Formula, Space group, Method, Interband contribution to ε_2 at 0.5 eV, Interband contribution to ε_2 at 0.75 eV, Interband contribution to ε_2 at 1 eV, Interband contribution to ε_2 at 1.25 eV, Interband contribution to ε_2 at 1.5 eV, Interband contribution to ε_2 at 2 eV
CaNi2Ge2, #139, r2SCAN meta-GGA, 50, 29, 16, 11, 10, 8.0
MnFe4Al3, #123, r2SCAN meta-GGA, 68, 55, 41, 33, 26, 23